Calculated properties

At the rev-vdW-DF2 level, the reaction Ru(Me-amd)2(CO)2* → Ru(Me-amd)(CO)2* + Me-amd* on Ru(10-15) precovered with 5.9 Si per nm² (1.69 nm² cell, Me-amd: N,N'-dimethylacetamidinate) shows a Ru-N distance in the transition state (breaking bond) of 2.85 Å, a magnitude of the transition state's imaginary frequency (rigid slab) of 88 cm-1 and a net Bader charge on the adsorbate in the transition state of -0.87 e.